First-principles data

[one-shot HSE06 on r2SCAN+rVV10 orbitals and geometries] a free-standing (0001) film of 4 cation layers cut from layered hexagonal (P63/mmc) ZnO, indexed on a 3.4 × 3.4 × 4.4 Å cell, bare (remark: not checked against measurements; the k-mesh can miss a band edge): bulk-referenced electron affinity (average of the two surfaces) = 3.97 eV